crystal, symmetry, system, functional, remark, isotropic hyperfine parameter a for zirconium-91 [MHz]
ordered Hf₀.₅Zr₀.₅O₂, Pc, "La(Zr)–Al(Hf) center, polar orthorhombic phase, Hf and Zr in alternate (001) planes, charge -1, spin 1/2, about C1 symmetry, nucleus: Zr with 7 O at 2.06 to 2.28 Å, 2.14 Å from the atom with the most spin", DD-PBE0 on HSE06 geometries, this charge is never the stable one; the isotropic part is numerically unsure by about 3 MHz; the isotropic part lacks core polarization, 12.5
monoclinic ZrO2, P21/c, "La on Zr's site next to interstitial H, charge -1, spin 1/2, about C1 symmetry, nucleus: Zr with 7 O at 2.09 to 2.27 Å, 3.32 Å from the atom with the most spin", PBEsol on HSE06 geometries, "hardly checked against measurements for such a metal; this charge is never the stable one; much of the isotropic part may be the PAW potential's error; the isotropic part is numerically unsure by about 3 MHz; the orbital term is left out, and may be large; the isotropic part lacks core polarization", 19.1